Within r2SCAN+rVV10 with HSE06 band edges, a H vacancy (VH) in monoclinic C6H4Ag2N2O5 [P21/c] (site 4e at 0.16 0.51 0.37) is found to have a no. of unpaired electrons for defect charge +1 of 0.00, a no. of unpaired electrons for defect charge 0 of 1 and a no. of unpaired electrons for defect charge -1 of 0.00.
Within hybrid DFT (HSE06), substitutional Al on the Zn site (AlZn) in rhombohedral CdZnTe2 (cadmium zinc telluride) [R3m] is found to have an E(1+/0) - E_VBM of 1.67 eV and an E_CBM - E(1+/0) of 0.01 eV.
Within DFT (r2SCAN), a C–C defect pair (CB–CB) in cubic boron nitride is found to have an association energy ((C_{B}-C_{B})²⁺ formed from C_{B}¹⁺ + C_{B}¹⁺, energy released on pairing) of -0.79 eV, an association energy ((C_{B}-C_{B})¹⁺ formed from C_{B}⁰ + C_{B}¹⁺, energy released on pairing) of 0.51 eV and an association energy ((C_{B}-C_{B})⁰ formed from C_{B}¹⁻ + C_{B}¹⁺, energy released on pairing) of 1.54 eV.
a trigonal Sr3MnSi2O8(0001) slab [P-3m1] (terminated by O over half a layer of Sr and Si, from the bulk band edges) was studied in hybrid DFT (HSE06), where its EA equals 0.99 eV.
Within r2SCAN with HSE06 band edges, substitutional Sb on the W site (SbW) in monoclinic tungsten(VI) oxide [P21/c] (site 4e at 0.03 0.03 0.28) is found to have a no. of unpaired electrons for defect charge +2 of 1, a no. of unpaired electrons for defect charge +1 of 0.00 and a no. of unpaired electrons for defect charge -1 of 0.00.
Within DFT (r2SCAN), a hexagonal intermetallic Lu2CoAl3(0001) slab [P63/mmc] (terminated by half a layer of Lu over Co and, on the other side, terminated by half a layer of Lu over 3 Al) is found to have a mean E_surf of 1.90 J/m2 and a mean direction-averaged surface stress (tensile positive) of 1.4 N/m.
Within r2SCAN with HSE06 band edges, substitutional In on the Cd site (InCd) in tetragonal BeCdSi2P4 [I-4] (in the growth that favours it most) is found to have a defect formation energy at the valence band maximum (q = +1) of -1.19 eV and a defect formation energy at the valence band maximum (q = 0) of 0.83 eV.
Substitutional N on the O site (NO) in Aurivillius-phase Bi2W2O9 [Pbcn] (site 8d at 0.09 0.47 0.99) was studied in r2SCAN with HSE06 band edges, where its no. of unpaired electrons for defect charge +3 equals 0.00, its no. of unpaired electrons for defect charge +2 equals 1, its no. of unpaired electrons for defect charge +1 equals 0.00 and its no. of unpaired electrons for defect charge -1 equals 0.00.
Substitutional Al on the Zn site (AlZn) in wurtzite zinc selenide was studied in r2SCAN with HSE06 band edges, where its E(1+/0) - E_VBM equals 2.43 eV and its E_CBM - E(1+/0) equals 0.02 eV. In experiments on ZnSe (F-43m), the defect level below the conduction band is 25.7 meV (for Al, donor, Zn site) and the defect level below the conduction band is 26 meV (for Al, donor, cation site).
A Cu vacancy (VCu) in tetragonal AgCuAl2Te4 (silver copper aluminum telluride) [I-42m] was studied in r2SCAN+rVV10 with HSE06 band edges, where its E(0/1−) - E_VBM equals 0.07 eV and its E_CBM - E(0/1−) equals 1.42 eV.
Within r2SCAN+rVV10, a pyrite-type manganese ditelluride(210) slab [Pa-3] (terminated by Mn over Te) is found to have an E_vac − EF of 5.24 eV.
A vacancy–H defect pair (V_{Te}–H_{i}) in zinc telluride was studied in DFT (r2SCAN) (remark: v_Te–H_i can rearrange into a lower defect; v_Te can rearrange into a lower defect), where its association energy ((V_{Te}-H_{i})¹⁺ formed from V_{Te}⁰ + H_{i}¹⁺, energy released on pairing) equals 2.06 eV.
A Cu-on-Ge antisite defect (CuGe) in stannite copper cadmium germanium selenide was studied in r2SCAN with HSE06 band edges (remark: further charges may be stable), where its no. of unpaired electrons for defect charge 0 equals 3.
Substitutional I on the Se site (ISe) in rhombohedral Ga7Se10 (gallium selenide) [R32] (site 9d at 0.59 0 0) was studied in hybrid DFT (HSE06), where its E(1+/1−) - E_VBM equals 2.02 eV and its E_CBM - E(1+/1−) equals 0.54 eV.
Within RPA+ on HSE06's orbitals, a neutral O vacancy in GeO2 (rutile, charge 0) (remark: this method missed its lab check) is found to have a ΔEf referenced to half a gas-phase O2 molecule of 5.33 eV.
A F–Mg defect pair (FO–MgSc) in cubic scandia was studied in PBE0 (remark: a level of F_O–Mg_Sc(-2) may be missing), where its metastable E(1−/2−) - E_VBM equals 6.00 eV.